DFT results

When the (100) surface of Nb2WTiO8 (Cmmm) (3.4 Å film) is calculated with PBEsol+DMFT, the long-time d-shell moment in the paramagnet (maximum over sites) is 0.852 Bohr magnetons, the largest instantaneous d-shell magnetic moment is 1.641 Bohr magnetons and the QP mass enhancement is 2.024.

We ran PBEsol+DMFT on RhCo4 (P-6m2) and found that its long-time d-shell moment in the paramagnet (maximum over sites) is 0.856 Bohr magnetons and its largest instantaneous d-shell magnetic moment is 1.669 Bohr magnetons.

We ran PBEsol+DMFT on gold on the aluminum site (AuAl) in Mn2CoAl (F-43m, no. 216) (1 in 8) and found that its long-time d-shell moment in the paramagnet (maximum over sites) is 3.252 Bohr magnetons and its largest instantaneous d-shell magnetic moment is 3.485 Bohr magnetons.

When a neutral Sn-on-Ir antisite in Sc3Ir2CoSn3 (P-62m) (27-atom cell) is calculated with PBEsol+DMFT, the long-time d-shell moment in the paramagnet (maximum over sites) is 0.275 Bohr magnetons and the largest instantaneous d-shell magnetic moment is 1.362 Bohr magnetons.

When Ca2NiWO6 (P21/c, no. 14) is calculated with PBEsol+DMFT, the long-time d-shell moment in the paramagnet (maximum over sites) is 1.852 Bohr magnetons and the largest instantaneous d-shell magnetic moment is 1.898 Bohr magnetons.

We ran PBEsol+DMFT on carbon on the nitrogen site (CN) in marcasite-type ruthenium dinitride (25% C) and found that its long-time d-shell moment in the paramagnet (maximum over sites) is 0.069 Bohr magnetons and its largest instantaneous d-shell magnetic moment is 1.512 Bohr magnetons.

We ran PBEsol+DMFT on vanadium on the palladium site in PdAl (P213, no. 198) (6.25% V) and found that its long-time d-shell moment in the paramagnet (maximum over sites) is 2.915 Bohr magnetons and its largest instantaneous d-shell magnetic moment is 3.207 Bohr magnetons.

When nickel on the aluminum site (NiAl) in triiron aluminide (Fm-3m, no. 225) (1 in 8) is calculated with PBEsol+DMFT, the long-time d-shell moment in the paramagnet (maximum over sites) is 2.323 Bohr magnetons and the largest instantaneous d-shell magnetic moment is 2.615 Bohr magnetons.